| Formula | System | Functional | Minimum Zn–O(H2O) bond distance [Å] | Largest Zn–O_w bond distance [Å] |
|---|---|---|---|---|
| Zn(H₂O)₆²⁺ (aq) | octahedral, singlet | B3LYP-D4/C-PCM with no outer waters | 2.120 | 2.128 |